Computed values

Formula & Symmetry & Case & Theory & Result \\
\hline
orthorhombic TaMo$_{3}$S$_{8}$ & Pmm2, no. 25 & -2.4% strain applied along the [001] axis & PBE+D3(BJ) & D(E) averaged from about 0.4 eV below to about 0.4 eV above E$_{F}$ 0.236 states/eV per atom; strain energy per atom 7.199 meV per atom; uniaxial stress σ (positive in tension) -5.347 GPa \\
trigonal Mo$_{2}$Cr$_{2}$CN$_{3}$ & P-3m1, no. 164 & - & DFT (PBEsol) & D(E) averaged from about 0.4 eV below to about 0.4 eV above E$_{F}$ 0.519 states/eV per atom; total-energy difference E − E(ordered P3m1) -0.077 meV per atom \\
Nb2WCN2 & Ima2 & - & r2SCAN meta-GGA & D(E) averaged from about 0.4 eV below to about 0.4 eV above E$_{F}$ 0.108 states/eV per atom \\
rhombohedral Ta$_{4}$V$_{3}$C$_{7}$ & R-3m, no. 166 & +4.5% [1-100]/[0001] shear strain & DFT (PBE) & D(E) averaged from about 0.4 eV below to about 0.4 eV above E$_{F}$ 0.459 states/eV per atom; strain energy per atom 14.91 meV per atom; shear component of the stress tensor 10.10 GPa \\
TiVO4 & Pmc21 & - & DFT (PBEsol) & D(E) averaged from about 0.4 eV below to about 0.4 eV above E$_{F}$ 0.250 states/eV per atom; spin polarization P close to the Fermi level 64.36 %; largest single-site spin moment (m$_{max}$) 0.701 Bohr magnetons \\
tetragonal PtCu$_{2}$O$_{4}$ & I4$_{1}$/a, no. 88 & - & r2SCAN meta-GGA & D(E) averaged from about 0.4 eV below to about 0.4 eV above E$_{F}$ 0.511 states/eV per atom \\
HfNb3O8 & Immm & -2.4% biaxial strain in the (001) plane, other dimensions held & r2SCAN meta-GGA & D(E) averaged from about 0.4 eV below to about 0.4 eV above E$_{F}$ 0.358 states/eV per atom; strain energy per atom 30.21 meV per atom; mean in-plane stress σ$_{∥}$ (positive = tensile) -17.67 GPa \\
hexagonal Ni$_{4}$AlAs$_{3}$ & P-6m2, no. 187 & - & DFT (PBEsol) & D(E) averaged from about 0.4 eV below to about 0.4 eV above E$_{F}$ 0.519 states/eV per atom \\